1. bare monoclinic HfO2(001), surface Hf atom (bonded to 4 O, and to Cl of the adsorbate; 0.9 Å below the adsorbate-free surface's top heavy atom) beside intact adsorbed SiMe3Cl, coverage 0.95 per nm²: PBEsol ΔSCF on r2SCAN+rVV10 geometries (remark: its lab check passed, but had no case like this; the surface is metastable, as it has a lower form; at best metastable, as a reacted form is lower; a bond of the surface opens; less sure for a transition metal in a compound) E<sub>B</sub>(Hf 4f7/2) − E<sub>B</sub>(substrate Hf 4f7/2) 0.26 eV